Simulation summary

crystal, method, remark, work of separation W_sep [J/m²]
film of Cu (111) [Fm3̄m] on ScBO₃ (101̄4) [R3̄c], r2SCAN+rVV10, this method failed a lab check: work of separation, 0.796